Simulation summary

* bare Si(100), with buckled dimers (p(2×2)), surface Si atom (bonded to 3 Si, and to Cl of the adsorbate; 0.4 Å below the adsorbate-free surface's top heavy atom; one of 2 alike) beside intact adsorbed ZrCl4, coverage 0.85 per nm²: r²SCAN ΔSCF on r²SCAN+rVV10 geometries (remark: its lab check passed, but had no case like this; partly dissociated, with a bond stretched by over 18%; at best metastable, as a reacted form is lower) core-level Si 2p3/2 binding energy (from the vacuum level of the adsorbate-free surface, calibrated to one measured line) 105.26 eV, core-level Si 2p3/2 binding-energy shift (relative to the substrate's own line) 1.02 eV, initial-state part of the Si 2p3/2 shift (relative to the substrate's own line) 0.89 eV, final-state (screening) part of the Si 2p3/2 shift (relative to the substrate's own line) 0.13 eV